At the r2SCAN+rVV10 level, a loss peak (mostly the O-H stretch of weakly hydrogen-bonded OH bonded to Si; the lower in wavenumber of 2 such) in the infrared difference spectrum (after less before, reacting groups only, field normal to the surface, 20 cm-1 line width) of the step O-H* + Si(nPr)Cl3 → O-SiCl3* + C3H8 on Q³ α-cristobalite SiO₂(101) surface (4.9 SiOH nm⁻²) (supercell cross-section 1.6 nm²) (remark: not checked against measurements; the product may have lower forms) shows a magnitude of the negative IR difference peak per cell, as the intensity of one line of equal height of 18 km/mol.